Pd2ZrSi in Cmcm by r2SCAN → shear modulus 71.7 GPa, E 190 GPa, transverse contraction ratio 0.32, ρ_calc 8.60 g/cm^3, B 179 GPa, universal elastic anisotropy index 0.39
YIr4Si2 in P42/mnm by r2SCAN → N(EF) 0.45 per eV per atom